crystal & symmetry & case & theory & result \\
\hline
orthorhombic Ge1 Ni1 Zn1 & Imma, no. 74 & - & DFT (r2SCAN) & density of electronic states g(E) within roughly 0.2 eV on either side of the Fermi level 0.499 states/eV per atom \\
Hf2Ir & P4/mmm & - & DFT (r2SCAN) & density of electronic states g(E) within roughly 0.2 eV on either side of the Fermi level 0.816 states/eV per atom; Drude ħω_p (rms average over x, y and z) 4.345 eV; ω_p (basal plane) 4.842 eV; Drude plasma frequency for light polarized along c 3.122 eV; ρ_0λ averaged over transport directions 11.75 10⁻¹⁶ Ω m²; ρ_0λ within the basal plane 9.629 10⁻¹⁶ Ω m² \\
La2AlSi2 & Immm & on the lattice of Y2AlSi2 & r²SCAN+SOC & density of electronic states g(E) within roughly 0.2 eV on either side of the Fermi level 0.761 states/eV per atom \\
ScMo5 & Cmmm & - & HSE03+SOC & density of electronic states g(E) within roughly 0.2 eV on either side of the Fermi level 0.479 states/eV per atom \\
tetragonal As1 Zr2 & I4/mmm, no. 139 & uniaxial [001] strain of -1% & mTASK & density of electronic states g(E) within roughly 0.2 eV on either side of the Fermi level 0.517 states/eV per atom \\
Ti2VB6 & P6/mmm & - & DFT (PBEsol) & density of electronic states g(E) within roughly 0.2 eV on either side of the Fermi level 0.262 states/eV per atom; Hill-averaged shear modulus G_H 263.1 GPa; isotropic Young's modulus in the Voigt–Reuss–Hill (VRH) scheme 598.9 GPa; elastic modulus C11 683.1 GPa; elastic modulus C12 88.16 GPa; elastic modulus C13 124.0 GPa \\
tetragonal Au1 Cu1 Sn1 & P4/nmm, no. 129 & - & r²SCAN+rVV10 & density of electronic states g(E) within roughly 0.2 eV on either side of the Fermi level 0.346 states/eV per atom \\
tetragonal Mg2 Sr1 Y1 & P4/mmm, no. 123 & - & DFT (PBEsol) & density of electronic states g(E) within roughly 0.2 eV on either side of the Fermi level 1.065 states/eV per atom; Fermi-surface average of v_F 2.628 10⁵ m/s; Hill-averaged shear modulus G_H 16.20 GPa; isotropic Young's modulus in the Voigt–Reuss–Hill (VRH) scheme 41.11 GPa; elastic modulus C11 38.46 GPa; elastic modulus C12 26.79 GPa \\
tetragonal Ag1 Cd1 Zr2 & P4/mmm, no. 123 & - & rev-vdW-DF2 & density of electronic states g(E) within roughly 0.2 eV on either side of the Fermi level 0.988 states/eV per atom; Fermi-surface average of v_F 4.036 10⁵ m/s \\
orthorhombic Cu1 W2 & Fmmm, no. 69 & - & SCAN & density of electronic states g(E) within roughly 0.2 eV on either side of the Fermi level 0.585 states/eV per atom; Fermi-surface average of v_F 5.733 10⁵ m/s \\
tetragonal Al3 Co4 Ge1 & P4/mmm, no. 123 & biaxially strained by -3% in the (001) plane & DFT (r2SCAN) & density of electronic states g(E) within roughly 0.2 eV on either side of the Fermi level 0.276 states/eV per atom; spin polarization P close to the Fermi level 49.76 %; maximum site-projected spin moment 0.744 Bohr magnetons \\
tetragonal Au4 Sn3 & I4/mmm, no. 139 & - & DFT (PBEsol) & density of electronic states g(E) within roughly 0.2 eV on either side of the Fermi level 0.358 states/eV per atom \\
rhombohedral Al3 Co1 Ti2 & R3̄m, no. 166 & at p = 4 GPa & optB88-vdW & density of electronic states g(E) within roughly 0.2 eV on either side of the Fermi level 1.013 states/eV per atom \\
hexagonal close-packed iridium & - & biaxially strained by +3.6% in the (112̄0) plane & OFR2 & density of electronic states g(E) within roughly 0.2 eV on either side of the Fermi level 1.297 states/eV per atom; Fermi-surface average of v_F 5.011 10⁵ m/s; strain-induced change in total energy 75.12 meV atom⁻¹; ⟨σ_∥⟩ (tension positive) 22.44 GPa \\
ScRh2PtB & P4/mmm & - & DFT (r2SCAN) & density of electronic states g(E) within roughly 0.2 eV on either side of the Fermi level 0.053 states/eV per atom \\
orthorhombic Mg2 Si1 Zn1 & Amm2, no. 38 & - & r²SCAN-L & density of electronic states g(E) within roughly 0.2 eV on either side of the Fermi level 0.278 states/eV per atom; Fermi-surface average of v_F 8.554 10⁵ m/s \\